Computed values

Ti4FeCo in Cmmm by DFT-r2SCAN -> single-crystal elastic constant C11 214 GPa, single-crystal elastic constant C12 85.8 GPa, single-crystal elastic constant C13 106 GPa, single-crystal elastic constant C22 221 GPa, single-crystal elastic constant C23 85.7 GPa, single-crystal elastic constant C33 214 GPa
Tb3Ir2Ge3 in Cmcm by DFT-r2SCAN -> single-crystal elastic constant C11 212 GPa, single-crystal elastic constant C12 77.1 GPa, single-crystal elastic constant C13 90.1 GPa, single-crystal elastic constant C22 183 GPa, single-crystal elastic constant C23 70.3 GPa, single-crystal elastic constant C33 179 GPa
Hf3ZrFe4 in P4/mmm by DFT-r2SCAN -> single-crystal elastic constant C11 276 GPa, single-crystal elastic constant C12 81.1 GPa, single-crystal elastic constant C13 72.9 GPa, single-crystal elastic constant C33 311 GPa, single-crystal elastic constant C44 60.4 GPa, single-crystal elastic constant C66 66.3 GPa
Ca3Cu7Zn2 in R-3m by DFT-r2SCAN -> single-crystal elastic constant C11 105 GPa, single-crystal elastic constant C12 65.7 GPa, single-crystal elastic constant C13 62.7 GPa, single-crystal elastic constant C33 134 GPa, single-crystal elastic constant C44 30.9 GPa, single-crystal elastic constant C14 4.2 GPa
La2IrPd3Si4 in P-4m2 by DFT-r2SCAN -> single-crystal elastic constant C11 216 GPa, single-crystal elastic constant C12 67.5 GPa, single-crystal elastic constant C13 111 GPa, single-crystal elastic constant C33 194 GPa, single-crystal elastic constant C44 76.8 GPa, single-crystal elastic constant C66 20.4 GPa
La3Pd6Ga2 in Im-3m by DFT-r2SCAN -> single-crystal elastic constant C11 110 GPa, single-crystal elastic constant C12 62.3 GPa, single-crystal elastic constant C44 51.7 GPa
KMgPO4 (potassium magnesium phosphate) in P21/c by DFT-r2SCAN -> single-crystal elastic constant C46 -3.2 GPa
Y4AuC2Bi in P-6m2 by DFT-r2SCAN -> single-crystal elastic constant C11 152 GPa, single-crystal elastic constant C12 56.9 GPa, single-crystal elastic constant C13 54.6 GPa, single-crystal elastic constant C33 143 GPa, single-crystal elastic constant C44 42.1 GPa